Calculated properties

Q: What does r2SCAN-D4/SMD//B3LYP-D4 give for Si–N bond cleavage in the silicon nitride cluster model Si(NH2)F2-N(SiH3)2 by two HF molecules in aqueous solution (3 extra explicit H2O, [preassociated etchant] = 1 M, associative mechanism) (remark: this method missed its lab check; the change with temperature is unreliable; rough, as its top isn't a saddle; ωB97M-V's Si-N barriers are far below those from measured etch rates)?
A: The per-bond log10 TST rate (rate in s⁻¹) for 1 M preassociated etchant at T = 80 °C is 6.5.

Task: estimate the PBE0-D3(BJ)/SMD//B3LYP-D4 result for the splitting of ScCl2(H2O)-OSc(OH)2(H2O) (Sc2O3 model cluster) at the Sc–O bond by H2O2 (its O–O bond remaining unbroken) under aqueous conditions (extra explicit waters: 3, etchant: 1 M, path: new group binds to the metal first) (remark: this method missed its lab check; the change with temperature is unreliable; the metal has fewer neighbors than in many solids, so may react far more easily than its film; the metal may hold too few waters; ωB97M-V's barriers on metals are below measured ones; forms with a further bridge, which can be much lower, were left out).
Answer: log10 of the per-bond transition state theory rate in s⁻¹ at 80 °C in 1 M etchant 5.7

Q: What does DLPNO-CCSD(T)/CBS//B3LYP-D4 plus ωB97M-V/SMD solvation give for Si-C scission in Si(OH)3-C2H5 by H3O⁺-mediated hydrolysis in water, modelling a low-k film before or after plasma exposure (3 extra explicit H2O, [etchant] = 1 M, dissociative mechanism) (remark: this method missed its lab check; the change with temperature is unreliable; probably too high, as the hydronium must stay beside the bond)?
A: The log10 of the per-bond transition state theory rate in s⁻¹ at 80 °C in 1 M etchant is -15.3 and the log10 of the per-bond transition state theory rate in s⁻¹ at 160 °C in 1 M etchant is -11.8.

Task: estimate the LC-ωPBE-D3(BJ)/SMD//B3LYP-D4 result for the cleavage of the Sc–N bond by HF in water for the Sc(OH)F(H2O)-NHSc(OH)2(H2O) cluster model of ScN (extra explicit waters: 3, etchant: 1 M, path: new group binds to the metal first) (remark: this method missed its lab check; the change with temperature is unreliable; the metal has fewer neighbors than in many solids, so may react far more easily than its film; the metal may hold too few waters; ωB97M-V's barriers on metals are below measured ones; forms with a further bridge, which can be much lower, were left out).
Answer: log10 of the per-bond transition state theory rate in s⁻¹ at 80 °C in 1 M etchant 6.6